A neutral Y vacancy defect in LaYAuZn in P4mm, #99 (cell size N_atoms = 32) was studied in r2SCAN meta-GGA, where its average outward movement of the atoms coordinating the defect site equals 0.000 angstrom and its largest atomic shift in the host crystal equals 2.690 angstrom. K at the Nb position (8-fold site) in γ-Nb5Si3 (1-in-20 replacement) was studied in PET-OMat-S (machine-learned potential), where its substitution energy E_sub equals 6.10 eV. The (010) facet of Ag2HgGeS3Te in Cm, #8 (slab thickness = 4.0 Å) was studied in r2SCAN meta-GGA, where its ionization energy equals 5.87 eV. Within HSEsol, a neutral Co-on-Cu antisite in La2CoCuO6 in R-3, #148 (cell size N_atoms = 40) (remark: doubtful) is found to have a total spin magnetic moment of the cell of 8 μB and a maximum local spin moment of 1.949 μB. La3Pd2Au3 in Cmcm was studied in r2SCAN meta-GGA, where its heat of formation equals -0.91 eV per atom. A neutral As-on-Ga antisite (site 3 of 5) in Ga5AlAs3Sb3 in P3m1, #156 (48-atom host supercell, chemical potentials taken from the elemental phases) was studied in PBEsol+D3 (remark: doubtful: it includes the strain energy of another functional's geometry), where its E_f equals 1.42 eV. Within HISS, CdCo2F6 in P-31m, #162 is found to have a maximum local spin moment of 2.752 μB. Within HSEsol, GaAl2P3 in P31m is found to have a computed bandgap of 2.29 eV. Within r2SCAN meta-GGA, the (010) facet of SrMg5In6 in Cmmm, #65 (slab thickness = 7.1 Å) is found to have a surface energy γ of 0.73 J m-2. Within GGA-PBEsol, a neutral Al-on-Sc antisite in ScAg3Al2 in P63/mmc, #194 (cell size N_atoms = 36) is found to have a density of states within about 0.4 eV of the Fermi energy of 0.425 states/eV per atom. The (11-20) facet of TlCrVI6 in P312, #149 (slab thickness = 7.1 Å) was studied in GGA-PBEsol, where its maximum local spin moment equals 3.440 μB. Within r2SCAN meta-GGA, neutral interstitial C in YbCd2Sb2 in P-3m1, #164 (cell size N_atoms = 30) is found to have a largest atomic shift in the host crystal of 0.203 angstrom. A neutral Se vacancy defect (site 6 of 7) in TaW3SSe7 in P3m1, #156 (cell size N_atoms = 36) was studied in r²SCAN+rVV10, where its average outward movement of the atoms coordinating the defect site equals -0.072 angstrom and its largest atomic shift in the host crystal equals 0.079 angstrom. Within PET-OMat-S (machine-learned potential), Te at the In position (site 2 of 2) in InSb-IV in Cmcm, #63 (1-in-12 replacement) (remark: doubtful: this method may have relaxed the cell to another structure than the given one) is found to have a substitution energy E_sub of 0.15 eV. Within GGA-PBEsol, a neutral Nb-on-Ga antisite in Ba2GaNbO6 in P4/mmm (40-atom cell, from the pure elements) is found to have an E_f of -2.74 eV. A neutral Ga vacancy (site 3 of 6) in Ga4AsSb3 in Cm (32-atom cell) was studied in r2SCAN meta-GGA, where its average outward movement of the atoms coordinating the defect site equals -0.253 angstrom and its largest atomic shift in the host crystal equals 0.324 angstrom.